First-principles data

Task: estimate the r²SCAN+U+rVV10 result for RbFeO2 (rubidium ferrite) (space group Pna21).
Answer: formation energy from the elements -1.78 eV per atom